a free-standing (110) film of 6 cation layers cut from tetragonal (P42/nmc) Hf0.5Zr0.5O2, indexed on a 3.6 × 3.6 × 5.2 Å cell, Hf and Zr in alternate planes, with 1 NH3 taken up on each face per 26 Å² cell by r²SCAN+rVV10 (remark: not checked against measurements; it may have no barrier to the lower form; only metastable) -> ΔE above the lowest-energy configuration found for the same film 183 meV per cation
polar orthorhombic (Pca21) ZrO2 with Sc on 6.25% of the cation sites and Cl on 3.12% of the anion sites, stress-free, one quasi-random Zr30Sc2O62Cl2 cell by r²SCAN+rVV10 -> Q_Bader(Sc), mean 2.08 e, Q_Bader(Zr), mean 2.68 e, Q_Bader(O), mean -1.34 e, Q_Bader(Cl), mean -0.70 e
amorphous In-Zn mixed oxide with a molar In-to-Zn ratio of 1:5, O atom (of a hydroxyl; neighbours Zn at 1.93 Å (which has 4 O), Zn at 1.97 Å (4 O); H at 0.982 Å; 0.98 Å from the defect) at interstitial H (charge +1; as a hydroxyl; nearest metals Zn at 2.4 Å, Zn at 2.6 Å, Zn at 2.6 Å, Zn at 2.8 Å and Zn at 2.9 Å) by r²SCAN with a full core hole (remark: such values missed their lab check; a learned potential made the glass; includes a lasting rearrangement of the glass) -> ΔE_onset (O K-edge XAS, relative to the same atom without the defect) 1.47 eV, O K-edge XAS centroid shift vs. the same atom in the defect-free structure 0.96 eV
pre-reaction complex of the gas-phase protolysis SnCl₂ + CH₃SH → Sn(CH₃S)Cl + HCl, spin singlet by ωB97X-D3(BJ) -> Sn–Cl distance (bond broken in the reaction) 2.40 Å, MBO(Sn–Cl) for the bond broken during the reaction 0.88, H–S distance (bond broken in the reaction) 1.34 Å, MBO(H–S) for the bond broken during the reaction 0.95, Sn–S distance (bond formed in the reaction) 2.77 Å, Mayer bond order of the new Sn–S bond made by the reaction 0.44
aqueous-phase rupture of the Si–Ge linkage in SiH₂(OH)-GeH₃, a cluster mimicking SiGe, by HF₂⁻ in the presence of NH₄⁺, associative reaction path, 1 M etchant as a preformed complex, 3 added explicit waters by ωB97M-V/SMD//B3LYP-D4 (remark: this method missed its lab check; ωB97M-V's barriers for Ge and SiGe are far above those from measured etch rates) -> gas-phase electronic energy term in the Gibbs free energy barrier ΔG‡ at 25 °C 53.9 kJ mol⁻¹, solvation contribution to the Gibbs free energy of activation (implicit solvent, 25 °C) -47.9 kJ mol⁻¹, vibrational zero-point term in the activation Gibbs energy at T = 25 °C 0.8 kJ mol⁻¹, ΔH_therm contribution to ΔG‡(25 °C) -1.0 kJ mol⁻¹, entropic component of the activation free energy (−TΔS, 25 °C) 51.5 kJ mol⁻¹
SiH₂Cl₂ on Si-terminated tetragonal WSi₂(112) with 9.6 CO nm⁻² preadsorbed, 1.24 nm² of surface per periodic cell by rev-vdW-DF2 (remark: the surface itself rearranges; the layer rearranges into a lower form than its reference; the layer has a lower arrangement that the search missed; the search may have missed a lower arrangement of the layer; may include a further rebuilding of the surface; the layer is metastable) -> net Bader charge of the adsorbate 0.03 e, ΔWF on adsorption -0.28 eV, wavenumber of the stiffest harmonic adsorbate mode 2222 cm-1
cluster of 5 Mg atoms on Si(111) with each top Si atom bonded to one CH₃, lowest-energy flat-lying configuration by r²SCAN+rVV10 (remark: the flat form may be barely stable, or a saddle) -> shortest Mg-Mg distance in the cluster 3.24 Å, d_min to surface H 3.29 Å, net Bader charge of the cluster 0.19 e, Σm_Hirshfeld over the cluster atoms (spin only) 0.0 μ_B, cluster/support interaction energy with the isolated cluster kept at its adsorbed geometry (positive for attraction) 0.75 eV
the reaction Al(iPr-amd)Cl2* → Al(iPr-amd)Cl* + Cl* on Al/Cu-terminated θ-CuAl2(101), iPr-amd: N,N'-diisopropylacetamidinate by optB88-vdW//rev-vdW-DF2 (remark: the same calculation in rev-vdW-DF2 missed its lab check) -> energy barrier for the surface reaction from the adsorbed initial state 0.10 eV, transition-state level on the energy profile, with the gas-phase reactant as zero -1.14 eV
bare CoSi2(111), ending in a Si-Co-Si trilayer, ordered monolayer of the amine C10H6F17N (R-NH2 → RNH2*, R = 1H,1H,2H,2H-perfluorodecyl) by r²SCAN+rVV10 on rev-vdW-DF2 geometries (remark: not checked against measurements; a small difference, which magnifies errors) -> ΔE_rxn per additional molecule for a coverage change from 2.34 to 2.73 nm⁻² (exothermic if negative) -1.4 eV, ΔE_rxn per additional molecule for a coverage change from 2.73 to 3.28 nm⁻² (exothermic if negative) -0.8 eV
the aqueous equilibrium [Hf(C2O4)(H2O)6]²⁺ ⇌ [Hf(C2O4)(OH)(H2O)4]⁺ + H2O + H⁺, ligand, in any protonation state: oxalate by ωB97M-V/SMD//B3LYP-D4 with no outer waters and a literature proton hydration energy (remark: this method missed its lab check; the method's mean absolute error on like measurements is 4.1 log units) -> acid ionization constant (pK_a) at 25 °C -5.2, standard reaction Gibbs energy at 25 °C -29.8 kJ mol⁻¹
vanadium (Im3̄m, cubic), tensile loading in the [100] direction, uniaxial stress state by r2SCAN meta-GGA (remark: past the first instability in r2SCAN) -> tensile stress (true) at 20% extension 17.1 GPa
Co occupying the Al sublattice at the Σ9 (221)[11̄0] symmetric tilt boundary of CsCl-structured NiAl, 4.06 solute atoms/nm² by r²SCAN + Landauer transport (remark: this method missed its lab check on pure metals' clean boundaries; a lower structure may exist; the functionals differ widely on the added resistance; what a magnetic solute adds depends strongly on the functional; may not be converged) -> spin-up areal resistance 2.31 fΩ m², spin-down channel area-specific resistance 2.90 fΩ m²
the reaction Si3H8* → SiH3SiH2SiH2* + H* on Si-terminated tetragonal MoSi2(112) precovered with 4.0 N(CH3)2 per nm², 1.24 nm² cell by RPBE//rev-vdW-DF2 (remark: not checked against measurements) -> reaction energy at infinite separation of the adsorbed species 0.08 eV
interfacial diffusion of Al along the Ti-terminated Ir(111)–TiN(111) coincidence boundary, surface cell ratio 16:13, misorientation 13.9°, ε1 = 0.8% and ε2 = 0.8% in TiN by RPBE (remark: the same calculation in r2SCAN missed its lab check; an idealized interface) -> energy penalty for substitutional occupancy by Al relative to its most stable state there 0.00 eV
ferroelectric orthorhombic hafnium oxide, H–H defect pair (Hᵢ–Hᵢ), charge -2, C1 symmetry, local vibrational mode: the 3rd highest of 6 by HSE06 at r²SCAN's lattice -> harmonic mode frequency ω (96-site supercell, Brillouin zone sampled at one point) 1403 cm-1
In-Ga-Zn oxide (amorphous, 2:1:1 metal atomic ratio), O atom (of a hydroxyl; neighbours Ga at 1.89 Å (which has 4 O), In at 2.22 Å (6 O); H at 0.966 Å; 0.97 Å from the defect) at interstitial H (charge +1; as a hydroxyl; nearest metals Ga at 2.5 Å, In at 2.7 Å, In at 3.0 Å, In at 3.3 Å and Zn at 3.5 Å) by LAK with a full core hole on r²SCAN geometries (remark: such values missed their lab check; a learned potential made the glass) -> ΔE_onset (O K-edge XAS, relative to the same atom without the defect) 1.89 eV, O K-edge XAS centroid shift vs. the same atom in the defect-free structure 1.09 eV
F-substituted cubic SrTiO₃ (Pm-3m) ([F] = 2.1×10²¹ cm⁻³, 4.17% of O sites), neutral dopants on a regular lattice, r2SCAN cell of the dopant-free crystal, SOC off by r2SCAN meta-GGA (remark: not checked against measurements; forms that distort the whole host were lower) -> rigid-band EF − E_CBM of the pure host at equal electron concentration 0.220 eV, N(EF) of the undoped host with rigid bands filled to the same electron concentration 1.6e+22 per eV per cm³
IGZO (P2/m, monoclinic), Zn–vacancy defect pair (Zn_Ga–Va_O), Ga and Zn ordered in rows, charge 0, spin 1/2, on the O site with 2 Ga and 2 Zn at a mean 1.99 Å, about Cs symmetry, nucleus: O with 2 Ga at 1.87 to 1.95 Å and 2 Zn at 2.05 to 2.21 Å, 2.21 Å from the atom with the most spin, mean of 2 alike by r²SCAN on HSE06 geometries (remark: this charge is never the stable one; the sign means little, as η is near 1) -> ¹⁷O nuclear quadrupole coupling e²Qq/h 3.16 MHz
the reaction Ru(Me-amd)2(CO)2* → Ru(Me-amd)(CO)2* + Me-amd* on Ru(0001) precovered with 5.0 H per nm², 1.59 nm² cell, Me-amd: N,N'-dimethylacetamidinate by harmonic transition-state theory on rev-vdW-DF2 (remark: this method missed its lab check on clean surfaces' barriers; the search may have missed a lower arrangement of the layer; may be too fast, as any rise to the separated fragments isn't counted) -> log10 of the rate constant of the forward reaction in s⁻¹ at 200 °C 9.7, log10 of the rate constant of the forward reaction in s⁻¹ at 300 °C 10.4, log10 of the rate constant of the forward reaction in s⁻¹ at 400 °C 10.9
amorphous In-Ga-Zn oxide (In:Ga:Zn = 1:3:2), O atom (bonded to 2 In and 1 Ga; 2.23 Å from the defect) at an O vacancy (charge +2; the missing O was bonded to 2 Ga; nearest metals Ga at 1.6 Å, Ga at 2.7 Å, Zn at 2.8 Å, Ga at 3.1 Å and In at 3.5 Å) by HSE06 on r²SCAN geometries (remark: such values missed their lab check; a learned potential made the glass; includes a lasting rearrangement of the glass) -> electric quadrupole coupling constant C_Q of the O-17 nucleus 5.33 MHz
hexagonal La2O3 (P-3m1), Hf on La's site next to a vacancy of La, charge -3, spin 1/2, about C1 symmetry, nucleus: Hf with 5 O at 1.99 to 2.13 Å, part of the defect, 4.05 Å from the atom with the most spin by HSE06 hybrid DFT (remark: not fully relaxed; probably depends on the cell's size; the isotropic part lacks core polarization) -> isotropic hyperfine coupling constant of ¹⁷⁷Hf 22.4 MHz, ¹⁷⁷Hf anisotropic hyperfine parameter b (A∥ = a + 2b) 0.19 MHz
borosilicate glass with a 4:15 molar ratio of boron to silicon (model composition Si₃₀B₈O₇₂), reaction Si-O + H2 → Si-H + H-O of one molecule with one Si-O bond, a single typical 1.63 Å bond between the attacked Si (bound to 4 O) and the leaving O (bound to 2 Si, bond angle 126°) by PBE0-D3(BJ) on r²SCAN+rVV10 geometries (remark: the glass is a bond-switching model) -> calculated Γ-point band gap of the cell before the molecule is introduced 8.24 eV, calculated zone-center band gap of the supercell with the intact molecule next to the reaction site 8.31 eV, calculated HOMO–LUMO gap of the transition-state cell at Γ 7.27 eV, calculated product-state energy gap of the cell at the Gamma point 7.99 eV
purple plague (Fm3̄m, cubic), vacancy-mediated Li diffusion, substitutional on the Al site, paired with V_Al by PBEsol on r²SCAN geometries (remark: not checked against measurements; activation energies built on it missed their lab check) -> migration energy for three-dimensional diffusion 1.07 eV, highest saddle-point energy for solute jumps, relative to the most stable solute–vacancy pair 0.55 eV
hydroxylated monoclinic ZrO2(-111), with 2.3 terminal OH, 2.3 bridging OH and 2.3 H2O per nm², surface O atom (bonded to Zr, and to Si of the adsorbate; accepting an H bond from O; 0.3 Å below the adsorbate-free surface's top heavy atom) beside the adsorbed product of the step O-H* + SiH3(NiPr2) → O-SiH3* + HNiPr2, coverage 0.75 per nm² by r²SCAN on r²SCAN+rVV10 geometries (remark: the product may have lower forms) -> ground-state Bader charge of O -1.51 e, Bader charge of O with the core hole (hole charge included) -0.88 e